Crystal; Space group; System; Functional; Remark; Defect formation energy of the +1 charge state for E_F at the valence band edge [eV]; Defect formation energy of the 0 charge state for E_F at the valence band edge [eV]; Defect formation energy of the -1 charge state for E_F at the valence band edge [eV]
RbZn4B3O9; P2/c, #13; Be on the B site (BeB), site 2f at 0.5 0.65 0.25, in the growth that favours it most; r²SCAN with HSE06 band edges; further charges may be stable; 2.79; 2.35; 3.53